DFT results

We ran r²SCAN on Ni₃PtGe₂Si₂ in Amm2, No. 38 and found that its intrinsic resistivity at 300 K is 15.5 μΩ·cm. When NiZnAl4 in I41/amd is calculated with r²SCAN, the intrinsic resistivity at 300 K is 6.5 μΩ·cm.